DFT results

Li17Th2Bi5Te5 (P3m1) by r2SCAN+rVV10 => V/N 24.8 A^3/atom